DFT results

Compound; System; Theory; Remark; Result
SiH2(NEt2)2 adsorbed on amorphous Al2O3 with 7.2 F per nm²; coverage 0.45 per nm², intact; rev-vdW-DF2//r2SCAN+rVV10; "not checked against measurements; one small patch, and a learned potential made the glass; the surface is metastable, as it has a lower form"; E_ad (negative values indicate attraction to the surface) -1.73 eV
BH₂OC(CF₃)(CHC(CF₃)(O))(ads) on Rh(100); -; optB88-vdW//rev-vdW-DF2; "the same calculation in rev-vdW-DF2 missed its lab check; a lower, chelated state may have been missed; some starts fell apart, so it may be short-lived"; "adsorption energy, with more negative values meaning stronger binding -2.53 eV; formation energy relative to BH₃(g), H₂O(g), CH₄(g), HF(g) and H₂(g) 5.44 eV"